formula	space group	system	functional	result
Tl2HgSe2(010)	Pbam, #55	t_film = 5.7 Å	r2SCAN+rVV10	conduction band minimum below the vacuum level 3.65 eV
Cu5Zn2Ga	I4/mmm, #139	-	PBEsol	a 3.687 Å; unit-cell edge length c 14.35 Å; D_calc 8.821 g/cc; mean distance to the closest neighbouring atom 2.563 Å; Zn–neighbour distance averaged over the 12 closest atoms 2.590 Å